DFT results

At the r2SCAN with HSE06 band edges level, a S self-interstitial in HfOS (hafnium oxysulfide) (P2$_{1}$3) (under the most favorable growth conditions for the defect) shows a ΔH$_{f}$ (E$_{F}$ = E$_{VBM}$ + E$_{g}$/2) of 3.73 eV.
At the DFT-r2SCAN level, Sr$_{2}$RhO$_{4}$ (distrontium rhodate) (I4/mmm) shows a ΔH$_{f}$ of -2.2 eV atom⁻¹.
According to r2SCAN+rVV10 with HSE06 band edges, a Mg vacancy defect in Mg$_{3}$Te$_{4}$Zn (P$\bar{4}$3m) (under the most favorable growth conditions for the defect) (remark: further charges may be stable) has a formation energy in the +4 charge state with the Fermi level at the valence band maximum of 1.91 eV, a formation energy in the +3 charge state with the Fermi level at the valence band maximum of 1.37 eV, a formation energy in the +2 charge state with the Fermi level at the valence band maximum of 1.47 eV, a formation energy in the 0 charge state with the Fermi level at the valence band maximum of 2.25 eV, a formation energy in the -1 charge state with the Fermi level at the valence band maximum of 2.79 eV and a formation energy in the -2 charge state with the Fermi level at the valence band maximum of 4.22 eV.
According to r2SCAN+U, a (11$\bar{2}$0) slab of Cl$_{18}$Nb$_{6}$Rb$_{2}$V (R$\bar{3}$) (outermost layer half a layer of Cl, subsurface 2 Cl, Cl, Nb, half a layer of Cl and NbCl, from the bulk band edges) has a VBM depth below vacuum of 5.4 eV.
At the DFT-r2SCAN level, a dilute Zn impurity in Hf$_{5}$Te$_{4}$ (I4/m) (remark: it replaces Hf; with a chemical potential of -0.25 eV for the replaced atom) shows a dissolution energy from the elemental solute of 0.76 eV.
At the DFT-HSE06 level, N incorporated on the S sublattice in S$_{3}$SnSr (Pnma) (Wyck. 4c, x/a = 0.47, y/b = 0.25, z/c = 0.1) shows a (-/+) CTL above the VBM of 0.76 eV and a (-/+) CTL below the CBM of 0.85 eV.
According to DFT-HSE06, Dy₂CuS₂O₁₄Te₂(010) (P1̄) (outermost layer O, subsurface O and Te, from the bulk band edges) (remark: 4f levels left out) has a VBM depth below vacuum of 8.3 eV.
According to DFT-r2SCAN, a dilute In impurity in Pt$_{2}$Sn$_{3}$ (P6$_{3}$/mmc) (remark: it replaces Sn) has an enthalpy of solution at saturation of 0.05 eV and a volume change of the host lattice of -0.9 Å³ per solute atom.
At the DFT-r2SCAN level, a defect pair of Mg incorporated on the Hf sublattice and an O vacancy defect in monoclinic hafnium dioxide shows a metastable (0/+) CTL above the VBM of 0.07 eV.
At the r2SCAN with HSE06 band edges level, Ca3Al2N4 (C2/c) shows a p-type pinning level above the valence band edge of 0.30 eV and an n-type pinning energy below the conduction band minimum of 0.70 eV.
At the r2SCAN+rVV10 with HSE06 band edges level, a S antisite on the Cd site in Cd$_{3}$SSe$_{2}$ (Cc) (Wyck. 4a, frac. coords. 0.02 0.42 0.01, most defect-favoring growth limit) shows a ΔH$_{f}$ (E$_{F}$ = E$_{VBM}$ + E$_{g}$/2) of 2.21 eV.
According to r2SCAN+U, the (001) surface of Fe(TeO3)F (P21/c) (ending in F over FeO, from the bulk band edges) has a VBM depth below vacuum of 8.5 eV.